Simulation summary

Formula & Space group & System & Functional & Remark & Result \\
\hline
bixbyite In$_2$O$_3$ & - & (Mg$_{In}$–Mg$_{In}$) defect complex & HSE06 & - & association energy (energy cost of separating the pair) for Fermi level in the middle of the gap 0.29 eV; association energy (energy cost of separating the pair) for Fermi level at the conduction band minimum -0.43 eV; association energy (energy cost of separating the pair) for neutral defects 1.37 eV \\
Pd$_2$Si$_2$Tm(101) slab & I4/mmm & top layer half a layer of Tm, then Pd & r2SCAN & - & specific surface energy 1.66 J m-2 \\
O$_2$RbTm & R-3m & V$_{O}$ center, in the growth that favours it most & r2SCAN with HSE06 band edges & further charges may be stable & formation energy for E$_F$ in the middle of the band gap 1.33 eV \\
AgInMg$_2$S$_4$ & I-42m & V$_{Ag}$ center, in the growth that favours it most & r2SCAN with HSE06 band edges & further charges may be stable & formation energy (charge +1, Fermi level at VBM) 1.57 eV; formation energy (charge 0, Fermi level at VBM) 1.60 eV; formation energy (charge -1, Fermi level at VBM) 2.15 eV \\
AsO$_6$PtZn(10-10) slab & P-31c & top layer AsO$_2$ (out of PtAsO$_2$), then 2 O, Pt (out of PtAsO$_2$) and 2 O & r2SCAN & - & specific surface energy 1.05 J m-2 \\
MgPSeS2 & C2/m & interstitial H & r2SCAN+rVV10 with HSE06 band edges & - & zero-phonon transition energy for electron capture by the q = 0 defect 1.88 eV; Franck-Condon shift d$_{FC}$ for capture of an electron by a center of charge 0 1.56 eV \\
Ca5Ga6O14 & Cmc21 & (100) surface, ending in 2 O over CaGa, from the bulk band edges & r2SCAN & - & E$_{vac}$ − E$_{CBM}$ 1.93 eV \\
S$_3$Sb$_2$ & C2/m & Sb$_{S}$ center, site 4i at 0.13 0 1.07, in the growth that favours it most & r2SCAN+rVV10 with HSE06 band edges & further charges may be stable & formation energy (charge +1, Fermi level at VBM) 0.05 eV; formation energy (charge 0, Fermi level at VBM) 0.97 eV; formation energy (charge -1, Fermi level at VBM) 1.69 eV \\